First-principles data

Calculations on Al-site Pt (PtAl) in α-aluminum(III) oxide in R-3c (charge +2, spin 1/2, about C1 symmetry, nucleus: O with 3 Al at 1.91 to 2.10 Å and 1 Pt at 1.96 Å, 1.96 Å from the atom with the most spin) with r2SCAN on HSE06 geometries (remark: in a test radical the isotropic part was over 25% off the all-electron value) yield an isotropic ¹⁷O hyperfine coupling a of -3.99 MHz and an axial ¹⁷O hyperfine coupling b (A∥ = a + 2b) of -5.56 MHz. With HSE06 hybrid DFT, we obtain for the Sc-C pair (ScHf–CO) in monoclinic hafnium(IV) oxide in P2_1/c (charge +2, spin 1/2, on the O site with 3 Hf at a mean 2.08 Å, about C1 symmetry, nucleus: O with 1 C at 1.42 Å and 3 Hf at 2.20 to 2.56 Å, 1.42 Å from the atom with the most spin) an isotropic ¹⁷O hyperfine coupling a of -8.97 MHz, an axial ¹⁷O hyperfine coupling b (A∥ = a + 2b) of -13.7 MHz, a quadrupole coupling eQVzz/h of ¹⁷O of -7.81 MHz, a field-gradient asymmetry η of 0.59, a net spin on the atom (in its Voronoi cell) of 0.085 electrons and a net s spin on the atom (in its PAW sphere) of 0.001 electrons. With PBEsol on HSE06 geometries, we obtain for the Ti-F pair (TiHf–FO) in ordered Hf0.5Zr0.5O2 in Pc (polar orthorhombic phase, Hf and Zr in alternate (001) planes, charge -1, spin 1, on the O site with 2 Hf and 1 Zr at a mean 2.11 Å, about C1 symmetry, nucleus: O with 2 Zr at 2.09 to 2.21 Å, 1 Hf at 2.13 Å and 1 Ti at 2.22 Å, 2.22 Å from the atom with the most spin) an isotropic ¹⁷O hyperfine coupling a of 1.51 MHz, an axial ¹⁷O hyperfine coupling b (A∥ = a + 2b) of -1.30 MHz, a quadrupole coupling eQVzz/h of ¹⁷O of -1.14 MHz and a net spin on the atom (in its Voronoi cell) of 0.041 electrons. Calculations on Zr-site Mo (MoZr) in monoclinic zirconium(IV) oxide in P2_1/c (charge 0, spin 1, about C1 symmetry, nucleus: O with 1 Mo at 2.02 Å and 2 Zr at 2.07 to 2.17 Å, 2.02 Å from the atom with the most spin) with DD-PBE0 on HSE06 geometries yield an isotropic ¹⁷O hyperfine coupling a of -1.41 MHz, an axial ¹⁷O hyperfine coupling b (A∥ = a + 2b) of -2.47 MHz, a quadrupole coupling eQVzz/h of ¹⁷O of -2.25 MHz and a net spin on the atom (in its Voronoi cell) of 0.050 electrons. With PBEsol on HSE06 geometries, we obtain for Ti-site Mn (MnTi) in rutile titanium(IV) oxide (charge -1, spin 2, about D2h symmetry, nucleus: O with 2 Ti at 1.86 to 1.87 Å and 1 Mn at 2.09 Å, 2.09 Å from the atom with the most spin, mean of 2 alike) an isotropic ¹⁷O hyperfine coupling a of -11.5 MHz, an axial ¹⁷O hyperfine coupling b (A∥ = a + 2b) of -0.48 MHz, a quadrupole coupling eQVzz/h of ¹⁷O of -2.00 MHz and a net spin on the atom (in its Voronoi cell) of 0.036 electrons.